First-principles data

r2SCAN+rVV10 predicts that a t-HfO₂ (001) slab in vacuum (P42/nmc, 6 cation layers) (Miller indices refer to a 3.6 × 3.6 × 5.2 Å cell, 1 O per 25 Å² cell on each surface replaced by 2 Cl each) (remark: not checked against measurements; the film left that phase as it relaxed, and what it became depends on the search) has a mean cation–O bond length for 4-coordinate O on the lower-vacuum-level side of 2.16 Å and a mean net Bader charge of O with 4 nearest-neighbor cations at the face with the lower E_vac of -1.34 e.